According to DFT (r2SCAN), NbMoS₂Se₂ [P6̄m2] has a total density of states (TDOS) at E_F of 0.484 states/eV per atom. At the DFT (PBE) level, a sheet of MoTaTe₄ (both in-plane lattice constants changed by +3%) shows a DOS near E_F (about ±0.2 eV) of 0.735 states/eV per atom, a ΔE vs. the undeformed cell of 13.37 meV atom⁻¹ and a mean in-plane 2D stress (positive = tensile) of 2.029 N/m.